Calculated properties

collinsite (Ca<sub>2</sub>MgH<sub>4</sub>P<sub>2</sub>O<sub>10</sub>), (001) biaxial strain, ε = -2% | PBEsol (remark: doubtful) | hole mass (harmonic mean over directions) 2.774 m_e
SnSSe, freestanding sheet, isotropic in-plane strain of +1.5% | PBE+D3 (remark: doubtful) | hole mass (harmonic mean over directions) 0.571 m_e
cesium bismuth bromide perovskite, uniaxial [1-100] strain of +1.5% | PBE+D4 | hole mass (harmonic mean over directions) 1.181 m_e
ZrSi<sub>5</sub>N<sub>8</sub> (Pm, No. 6) | vdW-DF-C09 | hole mass (harmonic mean over directions) 1.151 m_e